Simulation summary

With rev-vdW-DF2, we obtain for Sb 5-mer on clean Si(100) reconstructed p(2×2) with buckled dimers (lowest-energy geometry found, no chemical reaction with the support) (remark: the same calculation in r2SCAN+rVV10 missed its lab check) an E_b/n relative to isolated gas-phase atoms (positive = bound) of 3.42 eV and a splitting energy into 3-atom + 2-atom adsorbed clusters of -0.40 eV.